Relaxed structures from a DFT study of these cases:
- a 2-atom Bi cluster on W(110), with half a layer of O in threefold hollows (2×1)
- a single Bi adatom on W(110), with half a layer of O in threefold hollows (2×1)
- a 3-atom Bi cluster on W(110), with half a layer of O in threefold hollows (2×1)
- a 4-atom Bi cluster on W(110), with half a layer of O in threefold hollows (2×1)
- a 5-atom Bi cluster on W(110), with half a layer of O in threefold hollows (2×1)
- a 6-atom Bi cluster on W(110), with half a layer of O in threefold hollows (2×1)

They can include metastable forms and reference structures, such as a clean host or a free molecule. Learned potentials proposed many of the starting structures, and made any amorphous part.

A slab (Bi3O8W64, net moment 0.5 μB), relaxed in PBEsol with the first 32 atoms held:
75
Lattice="10.9511 0 0 -3.6504 10.3248 0 0 0 26.4" pbc="T T F"
W 0.913 1.291 2
W 3.65 1.291 2
W 6.388 1.291 2
W 9.126 1.291 2
W 0 3.872 2
W 2.738 3.872 2
W 5.476 3.872 2
W 8.213 3.872 2
W -0.913 6.453 2
W 1.825 6.453 2
W 4.563 6.453 2
W 7.301 6.453 2
W -1.825 9.034 2
W 0.913 9.034 2
W 3.65 9.034 2
W 6.388 9.034 2
W 0 0 4.235
W 2.738 0 4.235
W 5.476 0 4.235
W 8.213 0 4.235
W -0.913 2.581 4.235
W 1.825 2.581 4.235
W 4.563 2.581 4.235
W 7.301 2.581 4.235
W -1.825 5.162 4.235
W 0.913 5.162 4.235
W 3.65 5.162 4.235
W 6.388 5.162 4.235
W -2.738 7.744 4.235
W 0 7.744 4.235
W 2.738 7.744 4.235
W 5.476 7.744 4.235
W 1.811 6.469 6.44
W 7.286 6.471 6.441
W 0.885 9.038 6.442
W 0.902 1.303 6.496
W 3.634 1.301 6.464
W 6.377 1.306 6.495
W 9.11 1.302 6.46
W 0.012 3.89 6.464
W 2.729 3.883 6.451
W 5.482 3.888 6.47
W 8.202 3.886 6.452
W -0.923 6.461 6.479
W 4.555 6.462 6.479
W -1.851 9.044 6.479
W 3.625 9.042 6.474
W 6.366 9.047 6.45
W 9.953 2.703 8.641
W 3.572 5.242 8.639
W 9.045 5.253 8.641
W 2.635 7.84 8.626
W 8.11 7.834 8.63
W 5.349 0.05 8.668
W 10.844 0.07 8.684
W 1.836 2.564 8.707
W 7.325 2.57 8.721
W 4.476 2.695 8.672
W 0.931 5.137 8.673
W 6.4 5.134 8.672
W 0 7.711 8.685
W 5.477 7.712 8.685
W -0.946 10.275 8.706
W 4.553 10.278 8.693
O 6.782 0.838 9.812
O -0.478 6.064 9.828
O 4.992 6.064 9.827
O 4.064 8.6 9.848
O 1.321 0.884 9.867
O 0.507 3.533 9.863
O 5.996 3.546 9.878
O -1.413 8.595 9.852
Bi 4.015 1.239 11.147
Bi 9.368 1.411 11.158
Bi 6.687 1.444 12.533

A slab (Bi4O8W64), relaxed in r2SCAN+rVV10 with the first 32 atoms held:
76
Lattice="10.9511 0 0 -3.6504 10.3248 0 0 0 26.4" pbc="T T F"
W 0.913 1.291 2
W 3.65 1.291 2
W 6.388 1.291 2
W 9.126 1.291 2
W 0 3.872 2
W 2.738 3.872 2
W 5.476 3.872 2
W 8.213 3.872 2
W -0.913 6.453 2
W 1.825 6.453 2
W 4.563 6.453 2
W 7.301 6.453 2
W -1.825 9.034 2
W 0.913 9.034 2
W 3.65 9.034 2
W 6.388 9.034 2
W 0 0 4.235
W 2.738 0 4.235
W 5.476 0 4.235
W 8.213 0 4.235
W -0.913 2.581 4.235
W 1.825 2.581 4.235
W 4.563 2.581 4.235
W 7.301 2.581 4.235
W -1.825 5.162 4.235
W 0.913 5.162 4.235
W 3.65 5.162 4.235
W 6.388 5.162 4.235
W -2.738 7.744 4.235
W 0 7.744 4.235
W 2.738 7.744 4.235
W 5.476 7.744 4.235
W 9.114 1.308 6.45
W 2.718 3.867 6.44
W 6.37 9.034 6.446
W 0.906 1.296 6.484
W 3.651 1.303 6.467
W 6.388 1.3 6.51
W -0.019 3.887 6.497
W 5.468 3.875 6.483
W 8.193 3.894 6.467
W -0.929 6.469 6.512
W 1.812 6.466 6.461
W 4.546 6.46 6.505
W 7.285 6.456 6.47
W -1.823 9.048 6.459
W 0.903 9.049 6.481
W 3.648 9.046 6.502
W 10.865 0.09 8.637
W 3.538 5.213 8.647
W 8.119 7.863 8.648
W 1.829 2.57 8.702
W 7.322 2.553 8.701
W 4.461 2.671 8.67
W 9.943 2.682 8.654
W 0.923 5.14 8.693
W 6.344 5.097 8.728
W 9.028 5.247 8.741
W 0.014 7.726 8.724
W 2.638 7.824 8.712
W -0.923 10.32 8.715
W 4.603 10.285 8.693
W 5.383 0.039 8.753
W 5.532 7.711 8.751
O 1.268 0.928 9.854
O 6.966 0.938 9.873
O 5.923 3.446 9.889
O 0.426 3.493 9.854
O -0.418 6.039 9.879
O 4.838 6 9.878
O -1.359 8.672 9.932
O 4.207 8.668 9.899
Bi 7.512 6.497 11.055
Bi 4.121 0.909 11.278
Bi 1.818 8.471 11.464
Bi -1.121 8.65 12.172

A slab (Bi4O8W64), relaxed in r2SCAN+rVV10 with the first 32 atoms held:
76
Lattice="10.9511 0 0 -3.6504 10.3248 0 0 0 26.4" pbc="T T F"
W 0.913 1.291 2
W 3.65 1.291 2
W 6.388 1.291 2
W 9.126 1.291 2
W 0 3.872 2
W 2.738 3.872 2
W 5.476 3.872 2
W 8.213 3.872 2
W -0.913 6.453 2
W 1.825 6.453 2
W 4.563 6.453 2
W 7.301 6.453 2
W -1.825 9.034 2
W 0.913 9.034 2
W 3.65 9.034 2
W 6.388 9.034 2
W 0 0 4.235
W 2.738 0 4.235
W 5.476 0 4.235
W 8.213 0 4.235
W -0.913 2.581 4.235
W 1.825 2.581 4.235
W 4.563 2.581 4.235
W 7.301 2.581 4.235
W -1.825 5.162 4.235
W 0.913 5.162 4.235
W 3.65 5.162 4.235
W 6.388 5.162 4.235
W -2.738 7.744 4.235
W 0 7.744 4.235
W 2.738 7.744 4.235
W 5.476 7.744 4.235
W 3.631 1.298 6.442
W 2.721 3.879 6.441
W 1.811 6.471 6.447
W 0.892 9.047 6.446
W 0.895 1.305 6.504
W 6.375 1.296 6.488
W 9.108 1.306 6.476
W -0.013 3.89 6.503
W 5.469 3.871 6.482
W 8.201 3.882 6.497
W -0.923 6.462 6.507
W 4.559 6.458 6.489
W 7.29 6.456 6.478
W -1.834 9.043 6.496
W 3.643 9.043 6.491
W 6.375 9.043 6.464
W 5.378 0.088 8.639
W 4.473 2.675 8.633
W 3.557 5.244 8.632
W 2.641 7.834 8.645
W 10.859 0.077 8.679
W 1.842 2.559 8.696
W 9.935 2.645 8.736
W 0.937 5.139 8.683
W 6.388 5.127 8.741
W 9.032 5.24 8.747
W 0.022 7.728 8.696
W 5.483 7.724 8.708
W 8.113 7.83 8.693
W -0.898 10.304 8.698
W 4.573 10.292 8.712
W 7.318 2.56 8.765
O 6.775 0.831 9.87
O 1.343 0.908 9.86
O 5.842 3.44 9.885
O 0.52 3.521 9.877
O -0.373 6.104 9.87
O 4.93 6.069 9.851
O 4.073 8.641 9.852
O -1.348 8.682 9.865
Bi 7.621 6.328 11.302
Bi 8.927 2.271 11.494
Bi -1.221 4.835 12.868
Bi 6.89 3.898 12.965

A slab (Bi4O8W64), relaxed in RPBE with the first 32 atoms held:
76
Lattice="10.9511 0 0 -3.6504 10.3248 0 0 0 26.4" pbc="T T F"
W 0.913 1.291 2
W 3.65 1.291 2
W 6.388 1.291 2
W 9.126 1.291 2
W 0 3.872 2
W 2.738 3.872 2
W 5.476 3.872 2
W 8.213 3.872 2
W -0.913 6.453 2
W 1.825 6.453 2
W 4.563 6.453 2
W 7.301 6.453 2
W -1.825 9.034 2
W 0.913 9.034 2
W 3.65 9.034 2
W 6.388 9.034 2
W 0 0 4.235
W 2.738 0 4.235
W 5.476 0 4.235
W 8.213 0 4.235
W -0.913 2.581 4.235
W 1.825 2.581 4.235
W 4.563 2.581 4.235
W 7.301 2.581 4.235
W -1.825 5.162 4.235
W 0.913 5.162 4.235
W 3.65 5.162 4.235
W 6.388 5.162 4.235
W -2.738 7.744 4.235
W 0 7.744 4.235
W 2.738 7.744 4.235
W 5.476 7.744 4.235
W 0.908 1.294 6.531
W 3.649 1.304 6.517
W 9.112 1.31 6.492
W -0.019 3.886 6.542
W 2.719 3.873 6.484
W 5.469 3.874 6.536
W 8.194 3.893 6.51
W 1.81 6.469 6.508
W 4.547 6.46 6.55
W 7.284 6.454 6.513
W -1.822 9.045 6.503
W 6.371 9.036 6.494
W 0.902 9.052 6.535
W 6.388 1.296 6.558
W -0.931 6.468 6.559
W 3.646 9.047 6.551
W 10.863 0.1 8.717
W 4.459 2.677 8.746
W 9.938 2.682 8.736
W 3.544 5.228 8.732
W 8.128 7.867 8.741
W 1.822 2.571 8.779
W 7.311 2.558 8.789
W 0.915 5.143 8.776
W 6.349 5.113 8.814
W 9.02 5.252 8.828
W 0.006 7.728 8.832
W 5.514 7.726 8.83
W 2.635 7.819 8.799
W -0.924 10.3 8.823
W 4.586 10.301 8.779
W 5.367 0.04 8.863
O 1.275 0.939 9.973
O 6.948 0.951 10.004
O 5.91 3.45 10.006
O 0.423 3.491 9.972
O -0.432 6.019 10.007
O 4.868 6.005 10.007
O -1.37 8.66 10.04
O 4.198 8.685 10.02
Bi 7.536 6.606 11.263
Bi 4.078 0.685 11.552
Bi 1.77 8.258 11.686
Bi -1.076 8.447 12.69

A slab (Bi4O8W64), relaxed in PBEsol with the first 32 atoms held:
76
Lattice="10.9511 0 0 -3.6504 10.3248 0 0 0 26.4" pbc="T T F"
W 0.913 1.291 2
W 3.65 1.291 2
W 6.388 1.291 2
W 9.126 1.291 2
W 0 3.872 2
W 2.738 3.872 2
W 5.476 3.872 2
W 8.213 3.872 2
W -0.913 6.453 2
W 1.825 6.453 2
W 4.563 6.453 2
W 7.301 6.453 2
W -1.825 9.034 2
W 0.913 9.034 2
W 3.65 9.034 2
W 6.388 9.034 2
W 0 0 4.235
W 2.738 0 4.235
W 5.476 0 4.235
W 8.213 0 4.235
W -0.913 2.581 4.235
W 1.825 2.581 4.235
W 4.563 2.581 4.235
W 7.301 2.581 4.235
W -1.825 5.162 4.235
W 0.913 5.162 4.235
W 3.65 5.162 4.235
W 6.388 5.162 4.235
W -2.738 7.744 4.235
W 0 7.744 4.235
W 2.738 7.744 4.235
W 5.476 7.744 4.235
W 9.113 1.31 6.439
W 2.718 3.871 6.433
W -1.823 9.048 6.439
W 6.369 9.036 6.436
W 0.906 1.297 6.471
W 3.65 1.306 6.458
W 6.386 1.3 6.495
W -0.02 3.887 6.484
W 5.467 3.874 6.47
W 8.193 3.894 6.455
W -0.931 6.47 6.497
W 1.809 6.467 6.451
W 4.545 6.46 6.493
W 7.284 6.455 6.458
W 0.901 9.05 6.47
W 3.647 9.046 6.487
W 10.862 0.101 8.616
W 9.943 2.692 8.634
W 3.539 5.221 8.631
W 8.124 7.878 8.617
W 5.386 0.046 8.729
W 1.823 2.575 8.678
W 7.313 2.554 8.676
W 4.464 2.674 8.658
W 0.912 5.144 8.671
W 6.338 5.098 8.7
W 9.03 5.254 8.715
W 0.007 7.731 8.714
W 5.524 7.712 8.728
W 2.643 7.825 8.685
W -0.937 10.319 8.689
W 4.591 10.286 8.668
O 1.268 0.935 9.832
O 0.431 3.495 9.833
O 6.961 0.938 9.852
O 5.932 3.451 9.871
O -0.425 6.039 9.862
O 4.862 6.002 9.858
O -1.37 8.676 9.909
O 4.205 8.666 9.877
Bi 7.523 6.52 11.024
Bi 4.063 0.899 11.212
Bi 1.787 8.467 11.395
Bi -1.123 8.59 12.175

A slab (Bi4O8W64), relaxed in RPBE with the first 32 atoms held:
76
Lattice="10.9511 0 0 -3.6504 10.3248 0 0 0 26.4" pbc="T T F"
W 0.913 1.291 2
W 3.65 1.291 2
W 6.388 1.291 2
W 9.126 1.291 2
W 0 3.872 2
W 2.738 3.872 2
W 5.476 3.872 2
W 8.213 3.872 2
W -0.913 6.453 2
W 1.825 6.453 2
W 4.563 6.453 2
W 7.301 6.453 2
W -1.825 9.034 2
W 0.913 9.034 2
W 3.65 9.034 2
W 6.388 9.034 2
W 0 0 4.235
W 2.738 0 4.235
W 5.476 0 4.235
W 8.213 0 4.235
W -0.913 2.581 4.235
W 1.825 2.581 4.235
W 4.563 2.581 4.235
W 7.301 2.581 4.235
W -1.825 5.162 4.235
W 0.913 5.162 4.235
W 3.65 5.162 4.235
W 6.388 5.162 4.235
W -2.738 7.744 4.235
W 0 7.744 4.235
W 2.738 7.744 4.235
W 5.476 7.744 4.235
W 3.63 1.299 6.484
W 6.376 1.298 6.536
W 9.107 1.308 6.524
W 2.719 3.881 6.484
W 5.468 3.874 6.53
W 8.2 3.882 6.546
W 1.808 6.471 6.488
W 4.558 6.457 6.535
W 7.29 6.456 6.528
W -1.835 9.038 6.545
W 0.891 9.048 6.487
W 3.642 9.043 6.537
W 6.374 9.043 6.51
W 0.894 1.303 6.551
W -0.016 3.887 6.554
W -0.921 6.46 6.553
W 5.374 0.093 8.721
W 4.465 2.679 8.714
W 3.554 5.253 8.713
W 2.639 7.839 8.726
W 10.852 0.084 8.763
W 1.831 2.568 8.779
W 9.928 2.649 8.835
W 0.926 5.149 8.767
W 6.383 5.135 8.838
W 9.026 5.243 8.844
W 0.012 7.735 8.78
W 5.476 7.73 8.797
W 8.11 7.83 8.784
W -0.909 10.311 8.781
W 4.56 10.302 8.8
W 7.305 2.566 8.858
O 6.766 0.839 9.998
O 1.345 0.915 9.984
O 5.831 3.442 10.009
O 0.522 3.532 10.002
O -0.376 6.114 9.999
O 4.928 6.072 9.98
O 4.068 8.645 9.979
O -1.352 8.688 9.991
Bi 7.634 6.285 11.534
Bi 8.967 2.306 11.736
Bi 6.877 3.864 13.298
Bi -1.206 4.847 13.251

A slab (Bi4O8W64), relaxed in PBEsol with the first 32 atoms held:
76
Lattice="10.9511 0 0 -3.6504 10.3248 0 0 0 26.4" pbc="T T F"
W 0.913 1.291 2
W 3.65 1.291 2
W 6.388 1.291 2
W 9.126 1.291 2
W 0 3.872 2
W 2.738 3.872 2
W 5.476 3.872 2
W 8.213 3.872 2
W -0.913 6.453 2
W 1.825 6.453 2
W 4.563 6.453 2
W 7.301 6.453 2
W -1.825 9.034 2
W 0.913 9.034 2
W 3.65 9.034 2
W 6.388 9.034 2
W 0 0 4.235
W 2.738 0 4.235
W 5.476 0 4.235
W 8.213 0 4.235
W -0.913 2.581 4.235
W 1.825 2.581 4.235
W 4.563 2.581 4.235
W 7.301 2.581 4.235
W -1.825 5.162 4.235
W 0.913 5.162 4.235
W 3.65 5.162 4.235
W 6.388 5.162 4.235
W -2.738 7.744 4.235
W 0 7.744 4.235
W 2.738 7.744 4.235
W 5.476 7.744 4.235
W 3.63 1.299 6.431
W 2.72 3.881 6.43
W 1.809 6.472 6.436
W 0.892 9.048 6.435
W 0.893 1.304 6.489
W 6.374 1.296 6.474
W 9.105 1.307 6.465
W -0.016 3.889 6.488
W 5.468 3.872 6.469
W 8.198 3.884 6.485
W -0.924 6.462 6.491
W 4.559 6.458 6.476
W 7.289 6.457 6.469
W -1.836 9.041 6.481
W 3.642 9.043 6.477
W 6.375 9.045 6.455
W 5.377 0.095 8.617
W 4.471 2.681 8.611
W 3.555 5.252 8.61
W 2.642 7.843 8.623
W 10.859 0.088 8.661
W 1.834 2.562 8.668
W 7.302 2.562 8.743
W 9.942 2.654 8.705
W 0.927 5.143 8.657
W 6.374 5.129 8.72
W 9.036 5.247 8.724
W 0.012 7.732 8.67
W 5.476 7.728 8.687
W 8.115 7.839 8.676
W -0.908 10.306 8.669
W 4.562 10.297 8.691
O 1.355 0.911 9.838
O 4.928 6.072 9.835
O 4.075 8.642 9.833
O -1.341 8.686 9.845
O 6.776 0.836 9.856
O 5.838 3.444 9.87
O 0.524 3.521 9.854
O -0.371 6.107 9.851
Bi 7.614 6.308 11.238
Bi 8.889 2.317 11.422
Bi -1.228 4.85 12.84
Bi 6.899 3.924 12.972

A slab (Bi5O8W64), relaxed in r2SCAN+rVV10 with the first 32 atoms held:
77
Lattice="10.9511 0 0 -3.6504 10.3248 0 0 0 26.4" pbc="T T F"
W 0.913 1.291 2
W 3.65 1.291 2
W 6.388 1.291 2
W 9.126 1.291 2
W 0 3.872 2
W 2.738 3.872 2
W 5.476 3.872 2
W 8.213 3.872 2
W -0.913 6.453 2
W 1.825 6.453 2
W 4.563 6.453 2
W 7.301 6.453 2
W -1.825 9.034 2
W 0.913 9.034 2
W 3.65 9.034 2
W 6.388 9.034 2
W 0 0 4.235
W 2.738 0 4.235
W 5.476 0 4.235
W 8.213 0 4.235
W -0.913 2.581 4.235
W 1.825 2.581 4.235
W 4.563 2.581 4.235
W 7.301 2.581 4.235
W -1.825 5.162 4.235
W 0.913 5.162 4.235
W 3.65 5.162 4.235
W 6.388 5.162 4.235
W -2.738 7.744 4.235
W 0 7.744 4.235
W 2.738 7.744 4.235
W 5.476 7.744 4.235
W 9.107 1.297 6.421
W 6.382 9.04 6.435
W 0.904 1.29 6.466
W 3.645 1.305 6.483
W 6.376 1.305 6.51
W -0.014 3.882 6.49
W 2.72 3.869 6.465
W 5.459 3.882 6.505
W 8.194 3.893 6.455
W -0.925 6.467 6.504
W 1.814 6.462 6.463
W 4.563 6.472 6.483
W 7.292 6.46 6.462
W -1.817 9.045 6.464
W 0.906 9.05 6.485
W 3.647 9.05 6.493
W 10.867 0.094 8.601
W 9.924 2.654 8.62
W 1.772 2.536 8.726
W 7.323 2.553 8.684
W 0.94 5.134 8.724
W 6.359 5.105 8.712
W 3.56 5.254 8.673
W 9.035 5.255 8.714
W 0.02 7.713 8.726
W 5.516 7.714 8.713
W 2.647 7.811 8.696
W 8.121 7.846 8.662
W -0.913 10.319 8.739
W 4.602 10.291 8.674
W 5.385 0.069 8.77
W 4.469 2.67 8.754
O 1.274 0.862 9.879
O 6.974 0.935 9.874
O 0.254 3.447 9.862
O 6.004 3.458 9.902
O -0.417 6.032 9.882
O 4.956 6.08 9.89
O -1.349 8.657 9.931
O 4.2 8.673 9.874
Bi 2.92 3.862 11.038
Bi 7.553 6.474 11.077
Bi 4.225 0.786 11.368
Bi 1.824 8.295 11.453
Bi -1.105 8.549 12.181

A slab (Bi5O8W64), relaxed in r2SCAN+rVV10 with the first 32 atoms held:
77
Lattice="10.9511 0 0 -3.6504 10.3248 0 0 0 26.4" pbc="T T F"
W 0.913 1.291 2
W 3.65 1.291 2
W 6.388 1.291 2
W 9.126 1.291 2
W 0 3.872 2
W 2.738 3.872 2
W 5.476 3.872 2
W 8.213 3.872 2
W -0.913 6.453 2
W 1.825 6.453 2
W 4.563 6.453 2
W 7.301 6.453 2
W -1.825 9.034 2
W 0.913 9.034 2
W 3.65 9.034 2
W 6.388 9.034 2
W 0 0 4.235
W 2.738 0 4.235
W 5.476 0 4.235
W 8.213 0 4.235
W -0.913 2.581 4.235
W 1.825 2.581 4.235
W 4.563 2.581 4.235
W 7.301 2.581 4.235
W -1.825 5.162 4.235
W 0.913 5.162 4.235
W 3.65 5.162 4.235
W 6.388 5.162 4.235
W -2.738 7.744 4.235
W 0 7.744 4.235
W 2.738 7.744 4.235
W 5.476 7.744 4.235
W 9.11 1.298 6.449
W 6.378 9.043 6.44
W 0.89 1.297 6.486
W 3.635 1.297 6.469
W 6.37 1.301 6.503
W -0.006 3.889 6.491
W 2.727 3.876 6.46
W 5.461 3.876 6.488
W 8.197 3.887 6.478
W -0.915 6.468 6.506
W 1.819 6.471 6.455
W 4.565 6.462 6.484
W 7.296 6.468 6.471
W -1.832 9.04 6.492
W 3.635 9.047 6.498
W 0.895 9.055 6.462
W 10.853 0.076 8.643
W 5.375 0.09 8.718
W 1.796 2.546 8.697
W 7.316 2.549 8.723
W 4.446 2.665 8.724
W 9.918 2.655 8.696
W 6.356 5.13 8.718
W 0.927 5.159 8.681
W 3.546 5.25 8.693
W 9.012 5.228 8.748
W 0.02 7.725 8.705
W 5.479 7.722 8.692
W 2.644 7.833 8.659
W 8.117 7.842 8.684
W -0.939 10.285 8.723
W 4.587 10.294 8.688
O 4.069 8.651 9.844
O 6.902 0.845 9.875
O 1.275 0.872 9.877
O 0.454 3.517 9.859
O 5.987 3.468 9.919
O -0.359 6.104 9.876
O 4.964 6.147 9.878
O -1.37 8.632 9.891
Bi 3.04 3.72 11.239
Bi 7.674 6.01 11.234
Bi 4.21 0.938 11.321
Bi 8.977 3.25 11.4
Bi 6.035 3.32 12.376

A slab (Bi5O8W64), relaxed in r2SCAN+rVV10 with the first 32 atoms held:
77
Lattice="10.9511 0 0 -3.6504 10.3248 0 0 0 26.4" pbc="T T F"
W 0.913 1.291 2
W 3.65 1.291 2
W 6.388 1.291 2
W 9.126 1.291 2
W 0 3.872 2
W 2.738 3.872 2
W 5.476 3.872 2
W 8.213 3.872 2
W -0.913 6.453 2
W 1.825 6.453 2
W 4.563 6.453 2
W 7.301 6.453 2
W -1.825 9.034 2
W 0.913 9.034 2
W 3.65 9.034 2
W 6.388 9.034 2
W 0 0 4.235
W 2.738 0 4.235
W 5.476 0 4.235
W 8.213 0 4.235
W -0.913 2.581 4.235
W 1.825 2.581 4.235
W 4.563 2.581 4.235
W 7.301 2.581 4.235
W -1.825 5.162 4.235
W 0.913 5.162 4.235
W 3.65 5.162 4.235
W 6.388 5.162 4.235
W -2.738 7.744 4.235
W 0 7.744 4.235
W 2.738 7.744 4.235
W 5.476 7.744 4.235
W 7.29 6.472 6.445
W 6.376 9.045 6.45
W 0.893 1.298 6.48
W 3.631 1.298 6.475
W 6.369 1.297 6.483
W 9.112 1.296 6.458
W -0.002 3.876 6.498
W 2.73 3.885 6.481
W 5.47 3.886 6.5
W 8.207 3.883 6.462
W -0.914 6.463 6.493
W 1.815 6.466 6.453
W 4.561 6.468 6.489
W -1.843 9.043 6.497
W 0.897 9.043 6.454
W 3.628 9.04 6.49
W 5.372 0.093 8.704
W 10.843 0.073 8.675
W 1.774 2.533 8.718
W 7.298 2.566 8.68
W 9.913 2.632 8.732
W 0.918 5.158 8.695
W 3.556 5.246 8.707
W 6.395 5.154 8.684
W 9.021 5.259 8.663
W 0.017 7.72 8.705
W 5.487 7.707 8.694
W 2.647 7.83 8.66
W 8.123 7.814 8.667
W -0.921 10.292 8.713
W 4.588 10.286 8.707
W 4.462 2.658 8.757
O 6.898 0.882 9.842
O 1.374 0.845 9.903
O 6.011 3.547 9.862
O 0.421 3.569 9.87
O -0.467 6.09 9.859
O 5.047 6.105 9.878
O -1.421 8.607 9.864
O 4.057 8.593 9.864
Bi 3.025 3.56 11.131
Bi 4.353 0.815 11.366
Bi 8.781 3.494 11.382
Bi 9.793 0.629 11.457
Bi 7.067 1.392 12.697

A slab (Bi5O8W64), relaxed in RPBE with the first 32 atoms held:
77
Lattice="10.9511 0 0 -3.6504 10.3248 0 0 0 26.4" pbc="T T F"
W 0.913 1.291 2
W 3.65 1.291 2
W 6.388 1.291 2
W 9.126 1.291 2
W 0 3.872 2
W 2.738 3.872 2
W 5.476 3.872 2
W 8.213 3.872 2
W -0.913 6.453 2
W 1.825 6.453 2
W 4.563 6.453 2
W 7.301 6.453 2
W -1.825 9.034 2
W 0.913 9.034 2
W 3.65 9.034 2
W 6.388 9.034 2
W 0 0 4.235
W 2.738 0 4.235
W 5.476 0 4.235
W 8.213 0 4.235
W -0.913 2.581 4.235
W 1.825 2.581 4.235
W 4.563 2.581 4.235
W 7.301 2.581 4.235
W -1.825 5.162 4.235
W 0.913 5.162 4.235
W 3.65 5.162 4.235
W 6.388 5.162 4.235
W -2.738 7.744 4.235
W 0 7.744 4.235
W 2.738 7.744 4.235
W 5.476 7.744 4.235
W 0.905 1.291 6.516
W 3.642 1.305 6.537
W 9.104 1.299 6.467
W -0.011 3.882 6.54
W 2.723 3.875 6.518
W 8.196 3.891 6.497
W -0.925 6.464 6.55
W 1.814 6.463 6.519
W 4.562 6.47 6.529
W 7.289 6.458 6.502
W -1.818 9.043 6.502
W 3.645 9.048 6.545
W 6.38 9.041 6.483
W 0.905 9.05 6.539
W 6.374 1.299 6.56
W 5.462 3.879 6.561
W 10.862 0.103 8.682
W 9.924 2.659 8.705
W 8.131 7.853 8.746
W 1.778 2.54 8.819
W 7.315 2.552 8.772
W 4.47 2.672 8.841
W 0.937 5.13 8.825
W 6.37 5.117 8.796
W 3.566 5.261 8.771
W 9.032 5.267 8.796
W 0.018 7.709 8.828
W 5.5 7.721 8.794
W 2.649 7.806 8.798
W -0.923 10.296 8.831
W 4.582 10.3 8.763
W 5.365 0.062 8.873
O 1.267 0.864 9.997
O 6.943 0.943 10.004
O 0.25 3.425 9.998
O 6.003 3.464 10.024
O -0.433 6.009 10.015
O 5.023 6.089 10.026
O -1.361 8.642 10.009
O 4.192 8.687 10.002
Bi 2.953 3.859 11.187
Bi 7.61 6.652 11.319
Bi 4.083 0.537 11.628
Bi 1.785 8.108 11.684
Bi -1.003 8.291 12.854

A slab (Bi5O8W64), relaxed in PBEsol with the first 32 atoms held:
77
Lattice="10.9511 0 0 -3.6504 10.3248 0 0 0 26.4" pbc="T T F"
W 0.913 1.291 2
W 3.65 1.291 2
W 6.388 1.291 2
W 9.126 1.291 2
W 0 3.872 2
W 2.738 3.872 2
W 5.476 3.872 2
W 8.213 3.872 2
W -0.913 6.453 2
W 1.825 6.453 2
W 4.563 6.453 2
W 7.301 6.453 2
W -1.825 9.034 2
W 0.913 9.034 2
W 3.65 9.034 2
W 6.388 9.034 2
W 0 0 4.235
W 2.738 0 4.235
W 5.476 0 4.235
W 8.213 0 4.235
W -0.913 2.581 4.235
W 1.825 2.581 4.235
W 4.563 2.581 4.235
W 7.301 2.581 4.235
W -1.825 5.162 4.235
W 0.913 5.162 4.235
W 3.65 5.162 4.235
W 6.388 5.162 4.235
W -2.738 7.744 4.235
W 0 7.744 4.235
W 2.738 7.744 4.235
W 5.476 7.744 4.235
W 9.106 1.299 6.416
W 8.193 3.893 6.447
W -1.817 9.045 6.447
W 6.379 9.041 6.427
W 0.903 1.29 6.454
W 3.643 1.307 6.475
W 6.374 1.303 6.497
W -0.014 3.883 6.481
W 2.721 3.872 6.458
W 5.457 3.879 6.491
W -0.926 6.468 6.493
W 1.812 6.463 6.458
W 4.562 6.472 6.471
W 7.29 6.459 6.452
W 3.645 9.05 6.481
W 0.904 9.051 6.479
W 10.867 0.104 8.585
W 9.924 2.666 8.605
W 8.127 7.866 8.631
W 5.388 0.072 8.748
W 1.77 2.539 8.703
W 7.315 2.552 8.662
W 4.478 2.676 8.733
W 0.933 5.136 8.709
W 6.354 5.105 8.689
W 3.565 5.263 8.655
W 9.038 5.262 8.69
W 0.014 7.717 8.721
W 5.513 7.714 8.693
W 2.654 7.815 8.677
W -0.926 10.315 8.72
W 4.592 10.29 8.653
O 0.273 3.447 9.845
O 1.269 0.875 9.86
O 6.969 0.933 9.855
O 6.008 3.462 9.885
O -0.425 6.028 9.87
O 4.974 6.075 9.875
O -1.363 8.659 9.914
O 4.203 8.671 9.857
Bi 2.933 3.855 11.011
Bi 7.561 6.5 11.044
Bi 4.14 0.771 11.302
Bi 1.795 8.302 11.393
Bi -1.096 8.469 12.202

A slab (Bi5O8W64), relaxed in RPBE with the first 32 atoms held:
77
Lattice="10.9511 0 0 -3.6504 10.3248 0 0 0 26.4" pbc="T T F"
W 0.913 1.291 2
W 3.65 1.291 2
W 6.388 1.291 2
W 9.126 1.291 2
W 0 3.872 2
W 2.738 3.872 2
W 5.476 3.872 2
W 8.213 3.872 2
W -0.913 6.453 2
W 1.825 6.453 2
W 4.563 6.453 2
W 7.301 6.453 2
W -1.825 9.034 2
W 0.913 9.034 2
W 3.65 9.034 2
W 6.388 9.034 2
W 0 0 4.235
W 2.738 0 4.235
W 5.476 0 4.235
W 8.213 0 4.235
W -0.913 2.581 4.235
W 1.825 2.581 4.235
W 4.563 2.581 4.235
W 7.301 2.581 4.235
W -1.825 5.162 4.235
W 0.913 5.162 4.235
W 3.65 5.162 4.235
W 6.388 5.162 4.235
W -2.738 7.744 4.235
W 0 7.744 4.235
W 2.738 7.744 4.235
W 5.476 7.744 4.235
W 0.894 1.301 6.532
W 3.632 1.301 6.525
W 6.37 1.295 6.535
W 9.111 1.299 6.509
W -0.002 3.871 6.548
W 2.73 3.886 6.528
W 8.206 3.882 6.508
W -0.917 6.459 6.537
W 1.814 6.466 6.495
W 4.56 6.464 6.535
W 7.287 6.473 6.486
W -1.842 9.044 6.545
W 0.895 9.044 6.499
W 3.627 9.042 6.537
W 6.373 9.048 6.494
W 5.47 3.879 6.553
W 9.021 5.264 8.736
W 2.64 7.831 8.739
W 8.114 7.82 8.746
W 5.366 0.098 8.797
W 10.838 0.073 8.763
W 1.774 2.545 8.815
W 7.299 2.572 8.782
W 9.906 2.642 8.835
W 0.909 5.162 8.78
W 3.551 5.246 8.793
W 6.389 5.154 8.766
W 0.004 7.729 8.788
W 5.473 7.71 8.776
W -0.933 10.302 8.803
W 4.577 10.293 8.802
W 4.456 2.661 8.86
O 1.36 0.853 10.033
O 6.886 0.885 9.975
O 0.422 3.577 10.008
O 6.027 3.559 9.998
O -0.473 6.095 9.978
O 5.056 6.112 10.002
O -1.428 8.609 9.988
O 4.044 8.587 9.985
Bi 3.047 3.56 11.305
Bi 4.356 0.779 11.574
Bi 8.821 3.407 11.638
Bi 9.767 0.504 11.676
Bi 7.078 1.316 13.027
